rev-vdW-DF2 predicts that H$_{2}$ on O/Rh(211) at an O precoverage of 7.5 atoms/nm² (slab cell with a surface area of 1.07 nm²) has a shortest interfacial H–Rh bond, adsorbate H to surface Rh of 1.71 angstrom and a length of the H–H bond in the adsorbed state of 0.92 angstrom.
rev-vdW-DF2 gives SiH$_{3}$CH$_{3}$ on the Si-terminated RhSi(011) surface (MnP type, axes b < a < c) with a precoverage of 10.1 F per nm² (slab cell with a surface area of 1.58 nm²) (remark: the surface itself rearranges; the layer rearranges into a lower form than its reference; the layer has a lower arrangement that the search missed; may include a further rebuilding of the surface) a shortest interfacial H–Rh bond, adsorbate H to surface Rh of 1.86 angstrom, a length of the C–H bond in the adsorbed state of 1.10 angstrom, a length of the C–Si bond in the adsorbed state of 1.86 angstrom and a longest Si–H bond in the adsorbed species of 1.59 angstrom.